Calculated properties

formula & symmetry & method & remark & result \\
\hline
P6/mmm NbAu2(11-20) on Pm-3m Mg3NF3(100) & - & r2SCAN+rVV10 & this method failed a lab check: work of separation & work of separation (WoS) 1.50 J/m² \\
cubic GaSb(110)/cubic Li$_{2}$Se(110) heterostructure, lattice match 2 & - & r2SCAN+rVV10 with HSE06 band edges & - & barrier height for holes going from the film to the substrate 2.46 eV; barrier height for electrons going from the substrate to the film -0.601 eV \\
Fm-3m MgO(100) on Fm-3m BaS(100) & - & r2SCAN+rVV10 with HSE06 band edges & - & barrier height for holes going from the film to the substrate -1.24 eV; barrier height for electrons going from the substrate to the film 2.39 eV \\
SiGe (Ge content 18.75%)/SiGe (Ge content 31.25%) (substrate: Si(110)) & - & HSE06 with spin–orbit coupling & - & barrier height for electrons going from the first layer to the second layer 0.0266 eV; barrier height for holes going from the first layer to the second layer -0.134 eV; theoretical band gap E$_{g}$ of the first layer 0.955 eV; theoretical band gap E$_{g}$ of the second layer 0.848 eV \\
hexagonal YGa$_{3}$ intermetallic & P6$_{3}$/mmc & r²SCAN & - & volume per atom 19.2 Å³ per atom \\
PbGeO4 & Pbcn & r²SCAN & - & bulk elastic modulus 179 GPa \\
tetragonal Zr$_{3}$P (zirconium phosphide) & I$\bar{4}$ & r²SCAN & - & modulus of rigidity (G) 71 GPa; Young's modulus 179 GPa \\
cubic VN(100) on cubic BaZrO$_{3}$(100), lattice match 4 & - & r2SCAN+rVV10 with HSE06 band edges & this method failed a lab check: a barrier's change between two metals on one substrate & Φ$_{Bn}$ 1.54 eV; Φ$_{Bp}$ 3.14 eV \\
Pt$_{3}$Al in contact with a-SiO$_{2}$ & - & r2SCAN with HSE06 band edges & a learned potential made the glass; doubtful & Φ$_{Bp}$ 4.39 eV \\
Be in contact with a-HfO$_{2}$ & - & r2SCAN with HSE06 band edges & a learned potential made the glass; doubtful & Φ$_{Bp}$ 4.37 eV \\
cubic KZnF$_{3}$(110)/cubic Y$_{2}$Ti$_{2}$O$_{7}$(110) heterostructure & - & r2SCAN+rVV10 with HSE06 band edges & - & barrier height for holes going from the film to the substrate -1.69 eV; barrier height for electrons going from the substrate to the film 0.188 eV \\
antifluorite Rh$_{2}$P(110) on a cubic Cu$_{3}$NbS$_{4}$(110) substrate & - & r2SCAN+rVV10 & - & shortest film–substrate distance 2.30 Å \\
trigonal Sc$_{5}$Ti$_{6}$B$_{10}$C$_{6}$ & P3m1 & r2SCAN+rVV10 & - & magnetic moment per atom 0.00 μB per atom \\
monoclinic Ga$_{2}$Ti$_{7}$O$_{6}$ (gallium titanium oxide) & C2/m & r²SCAN & - & bulk elastic modulus 179 GPa \\
antifluorite Mg$_{2}$Si(110) on a rhombohedral RbLaO$_{2}$(0001) substrate, lattice match 4 & - & r2SCAN+rVV10 & - & work of separation (WoS) 0.218 J/m²; shortest film–substrate distance 3.68 Å; interfacial dipole 1.80 eV \\
cubic CuBr(110)/orthorhombic CsPbBr$_{3}$(010) heterostructure & - & r2SCAN+rVV10 with HSE06 band edges & - & barrier height for holes going from the film to the substrate -0.0915 eV; barrier height for electrons going from the substrate to the film 0.428 eV \\
Fm-3m LiF(100) on R-3m KDyS2(10-14) & - & r2SCAN+rVV10 with HSE06 band edges & 4f levels left out & barrier height for holes going from the film to the substrate -4.73 eV; barrier height for electrons going from the substrate to the film 3.96 eV \\
tetragonal Nb$_{5}$Se$_{4}$(110) on a cubic MgSe(100) substrate & - & r2SCAN+rVV10 & this method failed a lab check: work of separation & work of separation (WoS) 0.538 J/m² \\
Fm-3m Cu(100) on I41/a CaWO4(001) & - & r2SCAN+rVV10 & - & shortest film–substrate distance 2.09 Å; interfacial dipole 0.804 eV \\
trigonal Co$_{2}$AlSi$_{2}$(01$\bar{1}$1) on a rock-salt MgO(100) substrate & - & r2SCAN+rVV10 & this method failed a lab check: work of separation & work of separation (WoS) 0.965 J/m² \\
ScSi/ZnS(110) interface & - & r²SCAN & - & γ$_{int}$ -1.14 J/m² \\
cubic KCl(100) on a tetragonal CdZnTe$_{2}$(100) [zincblende (110)] substrate, lattice match 2 & - & r2SCAN+rVV10 & - & work of separation (WoS) 0.230 J/m²; shortest film–substrate distance 2.77 Å; interfacial dipole -1.28 eV \\
δ-NbN(100) on a monoclinic Co$_{2}$Al$_{9}$(001) substrate & - & r2SCAN+rVV10 & - & work of separation (WoS) 2.39 J/m²; shortest film–substrate distance 1.94 Å; contact potential difference Φ(film) − Φ(substrate) -0.639 eV \\
fcc Au(110) on a tetragonal CuGaTe$_{2}$(110) substrate & - & r2SCAN+rVV10 & this method failed a lab check: work of separation & work of separation (WoS) 1.21 J/m² \\
Fm-3m Ca(111) on Fm-3m Ac(111) & - & r2SCAN+rVV10 & - & work of separation (WoS) 1.28 J/m²; shortest film–substrate distance 3.97 Å; contact potential difference Φ(film) − Φ(substrate) -0.103 eV \\
In$_{0.1875}$Ga$_{0.8125}$As$_{0.25}$Sb$_{0.75}$/In$_{0.1875}$Al$_{0.75}$Ga$_{0.0625}$As$_{0.1875}$Sb$_{0.8125}$ (substrate: GaSb(001)) & - & HSE06 with spin–orbit coupling & - & barrier height for electrons going from the first layer to the second layer 0.804 eV; barrier height for holes going from the first layer to the second layer 0.323 eV; theoretical band gap E$_{g}$ of the first layer 0.313 eV; theoretical band gap E$_{g}$ of the second layer 1.44 eV \\
V/InAlAs$_{2}$(001) interface & - & r²SCAN & - & γ$_{int}$ 0.265 J/m² \\
orthorhombic Ca$_{2}$Pt$_{5}$Be$_{4}$ intermetallic & Fmmm & r²SCAN & - & volume per atom 15.7 Å³ per atom \\
Fm-3m MgO(100) on Pa-3 MgSe2(100) & - & r2SCAN+rVV10 & - & work of separation (WoS) 0.375 J/m²; shortest film–substrate distance 2.89 Å; interfacial dipole -0.212 eV \\
Fe2Co6H & Fm-3m & r²SCAN & - & ε$_{misfit}$ for the best simple lattice match to h-BN(0001) without symmetry breaking 0.70 % \\
Ir(001)/orthorhombic perovskite-type CaSnO$_{3}$(001) & - & r2SCAN+rVV10 & - & interface distance d$_{int}$ 1.42 Å \\
single-layer MoSSe (S side down)/Pb(111) & - & r2SCAN+rVV10 with HSE06 band edges & this method failed a lab check: a barrier's change between two contacts, against spectra & Φ$_{Bn}$ 0.242 eV; Φ$_{Bp}$ 1.71 eV \\